According to DFT (r2SCAN), BaSrAl2Ge2 in P-3m1, trigonal has a maximum phonon energy of 44 meV.
At the PBEsol with spin–orbit coupling level, YCuSb2 in P4/nmm, tetragonal shows a maximum phonon energy of 24 meV.
According to DFT (r2SCAN), CaCu5-type SrCu5 in P6/mmm has a maximum phonon energy of 31 meV.
According to DFT (r2SCAN), Heusler Ru2TiGa has a maximum phonon energy of 36 meV.
According to DFT (r2SCAN), Rh2As in Fm-3m has a maximum phonon energy of 33 meV.
At the DFT (r2SCAN) level, TiNbC2 in P4/mmm, tetragonal shows a maximum phonon energy of 94 meV.
At the PBEsol on HSE06 bands with spin–orbit coupling level, holes in beryllium monoxide in P42/mnm, tetragonal (remark: The power factor isn't converged with the carriers' mesh of wavevectors) shows a maximum phonon energy of 144 meV.
At the PBEsol with spin–orbit coupling level, PdPt2Zn3 in P4/mmm, tetragonal shows a maximum phonon energy of 28 meV.
According to DFT (r2SCAN), epsilon-zirconium(II) hydride has a maximum phonon energy of 170 meV.
At the DFT (r2SCAN) level, BaSi6 in Cmcm shows a maximum phonon energy of 51 meV.
According to PBEsol with spin–orbit coupling, ThAu2 in P6/mmm, hexagonal has a maximum phonon energy of 19 meV.
According to DFT (r2SCAN), D03 Ta3W in Fm-3m, cubic has a maximum phonon energy of 22 meV.
According to PBEsol with spin–orbit coupling, NiAs-type CuSn has a maximum phonon energy of 30 meV.
At the DFT (r2SCAN) level, YScAu4 in P4/mmm, tetragonal shows a maximum phonon energy of 29 meV.
At the PBEsol with spin–orbit coupling level, WMo in Fd-3m shows a maximum phonon energy of 32 meV.
At the DFT (r2SCAN) level, YbZn2Sb2 in P-3m1, trigonal shows a maximum phonon energy of 22 meV.
According to DFT (r2SCAN), Zr6GaBi2 in P-62m, hexagonal has a maximum phonon energy of 36 meV.
According to DFT (r2SCAN), SmCuSn in P63mc has a maximum phonon energy of 23 meV.
At the DFT (r2SCAN) level, Sc4AgGa3 in P4/mmm, tetragonal shows a maximum phonon energy of 34 meV.
According to DFT (r2SCAN), rock-salt ScP in Fm-3m has a maximum phonon energy of 45 meV.
According to DFT (r2SCAN), PtAg7 in Fm-3m, cubic has a maximum phonon energy of 22 meV.
At the DFT (r2SCAN) level, TaSiAs in P4/nmm, tetragonal shows a maximum phonon energy of 58 meV.
At the DFT (r2SCAN) level, Mg2Pt in I4/mcm, tetragonal shows a maximum phonon energy of 43 meV.
According to DFT (r2SCAN), Zr2TaNbGe2 in Immm has a maximum phonon energy of 34 meV.